AlN (F-43m), in shear on (111) along [11-2], other stresses relaxed by r2SCAN → Al-N bond length (most elongated bond of this type) under a shear strain of 17.5% 1.902 Å, Al-N bond length (most elongated bond of this type) under a shear strain of 21% 1.905 Å, Al-N bond length (most elongated bond of this type) under a shear strain of 24.5% 1.909 Å, Al-N bond length (most elongated bond of this type) under a shear strain of 28% 1.913 Å, Al-N bond length (most elongated bond of this type) under a shear strain of 31.5% 1.917 Å, Al-N bond length (most elongated bond of this type) under a shear strain of 35% 1.921 Å